compound  symmetry  system  method  result
NiAgCu2  No. 119  -  DFT (PBEsol)  lowest optical phonon at the zone centre (negative if imaginary) 138.5 cm⁻¹; resistivity from phonons at 300 K (in the basal plane) 2.858 μΩ cm; resistivity from phonons at 300 K (along c) 2.530 μΩ cm; electron-phonon coupling constant λ 0.095; electrons' mean free path at 300 K 32.17 nm
PdCu4  No. 87  -  hybrid DFT (HSE06)  lowest optical phonon at the zone centre (negative if imaginary) 136.4 cm⁻¹
Ga3GeCN3  No. 6  -  DFT (r2SCAN)  lowest optical phonon at the zone centre (negative if imaginary) 143.3 cm⁻¹; mean electronic relative permittivity 5.922; long-wavelength refractive index (mean over directions) 2.433
BaLaZn2Si2  P-3m1  -1% biaxial strain in the (0001) plane  SevenNet-l3i5 (machine-learned potential)  lowest optical phonon at the zone centre (negative if imaginary) 56.52 cm⁻¹
selenium(IV) oxide  No. 26  [010] axis strained by +3%, remaining dimensions unchanged  r²SCAN+D3(BJ)  lowest optical phonon at the zone centre (negative if imaginary) 45.49 cm⁻¹
Zr2SnS5Te  P1  -  r²SCAN+D3(BJ)  lowest optical phonon at the zone centre (negative if imaginary) 55.19 cm⁻¹
Li2Ge  No. 63  -  hybrid DFT (HSE06)  lowest optical phonon at the zone centre (negative if imaginary) -57.46 cm⁻¹
GeV2C2Sn  No. 156  in the GeSi2C2Sn lattice  DFT (PBEsol)  lowest optical phonon at the zone centre (negative if imaginary) 48.30 cm⁻¹
In3AlSbP3  No. 25  in the In3AlAsP3 lattice  DFT (r2SCAN)  lowest optical phonon at the zone centre (negative if imaginary) 60.19 cm⁻¹
CdHg2MgTe4  No. 82  -  MACE-MPA-0 (machine-learned potential)  lowest optical phonon at the zone centre (negative if imaginary) 25.56 cm⁻¹
ZrTiVN3  No. 149  -  DFT (PBEsol)  lowest optical phonon at the zone centre (negative if imaginary) 162.6 cm⁻¹
Pd3Ga  No. 221  -  DFT (r2SCAN)  lowest optical phonon at the zone centre (negative if imaginary) 107.2 cm⁻¹